DFT results

formula, symmetry, functional, volume per atom [Å^3/atom]
NaTmTe2, R-3m, r²SCAN+rVV10, 30.3
trigonal Al5Co4Si, P3m1, r2SCAN meta-GGA, 13.0